{"formula": "surface reaction SiCl₂F₂_ads → SiClF₂_ads + Cl_ads on NiSi(010) terminated by both Ni and Si atoms (axis convention b < a < c)", "xc": "rev-vdW-DF2", "Si-Cl separation at the saddle point for the dissociating bond [Å]": 2.14, "rigid-slab imaginary frequency at the first-order saddle point, given as a positive number [cm-1]": 105, "Bader charge on the adsorbate in the transition state (net) [e]": -0.23, "ΔE_ZPE‡ for the forward reaction [eV]": -0.02}